First-principles data

At the PBEsol level, neutral Rh on the Ti site (Rh_Ti) (next to 8 Ti) in Rh₃Ti₅ (Im3̄m) (supercell of 32 atoms, under rhodium-rich conditions) shows a defect formation energy of -2.2 eV. According to HSE06, the (1 0 0) surface plane of Be₂N₂Sr (I4/mcm) (film thickness 5.6 Å) has an average nearest-neighbor distance of 1.718 angstrom, a film thickness (nucleus to nucleus) of 4.253 angstrom and a smallest interatomic separation of 1.492 angstrom. According to TM, a neutral P vacancy (V_P) (site 3 of 5) in Al₂As₃In₆P₅ (P1) (relative to the pure elements, supercell of 32 atoms) (remark: doubtful: it includes the strain energy of another functional's geometry) has a defect formation energy of 2.4 eV. According to HSE06, a neutral P interstitial in Al2NP (P-4m2) (32-atom cell) (remark: doubtful: the average over energy may be far from the value at the Fermi level itself, and can even change the other way) has a density of states within about 0.4 eV of the Fermi energy of 0.099 states/eV per atom. According to PET-MAD-S 1.6 (machine-learned potential), the (1 1 0) surface plane of InRu₂Ta (P4/mmm) (film thickness 6.7 Å) has a specific surface energy of 2.3 J/m2. At the PBEsol level, the (112̄0) surface plane of NiRhSi₄ (R3̄m) (film thickness 7.8 Å) shows a work function Φ of 5.0 eV. At the r2SCAN level, CsRbTe (P4/nmm) shows a lattice parameter a of 6.191 angstrom, a lattice constant c of 8.771 angstrom, a mass density of 3.418 g/cm³, an average nearest-neighbor distance of 3.771 angstrom and a mean separation ⟨d⟩ between tellurium and its 8 closest neighbors of 3.795 angstrom. At the r2SCAN level, the (112̄0) surface plane of AgPdS₄V₂ (P3̄m1) (film thickness 6.2 Å) shows an average nearest-neighbor distance of 2.277 angstrom, a film thickness (nucleus to nucleus) of 5.050 angstrom and a smallest interatomic separation of 2.206 angstrom. According to r²SCAN+rVV10, the (1 1 0) surface plane of AlFe₂ (I4₁/amd) (film thickness 6.3 Å) has a work function Φ of 4.2 eV. According to OFR2, a neutral Sb vacancy (V_Sb) (site 2 of 2) in In₃NPSb (Cm) (supercell of 36 atoms) has a density of states within about 0.4 eV of the Fermi energy of 0.167 states/eV per atom. At the PBEsol+D3 level, the (11-20) surface of MgZnS2 (P3m1) (9.7 Å film) shows a valence band maximum below the vacuum level of 6.2 eV. According to PET-OMat-S (machine-learned potential), CoNi₅ (P4/mmm) (remark: without LO-TO splitting) has a maximum zone-center phonon frequency (no LO-TO splitting) of 285 1/cm. At the N12-SX level, the (0 1 0) surface plane of Al₃As₂InP₂ (Cm) (film thickness 4.0 Å) shows a valence band maximum below the vacuum level of 6.1 eV. According to r²SCAN+SOC, the (0 0 1) surface plane of Ta₂W (I4/mmm) (film thickness 19.5 Å) has a density of states within about 0.2 eV of the Fermi energy of 0.782 states/eV per atom. According to PBEsol+U, a Zn atom occupying an Ag lattice site (Zn_Ag) in AgF₄NaO₄V₂ (P2/c) (1/4 substitution) has a computed largest energy gap near the Fermi level of 1.131 eV and a computed ε(lowest unoccupied) − ε(highest occupied) of 0.041 eV. At the r2SCAN level, As₅AuSr₈ (I4̄) shows a lattice parameter a of 9.520 angstrom and a lattice constant c of 9.440 angstrom.